Simulation summary

Q: What does DFT-r2SCAN give for Sr2NbInO6 in Fm-3m, no. 225?
A: The calculated smallest valence-to-conduction band gap at the same k-point is 4.068 eV.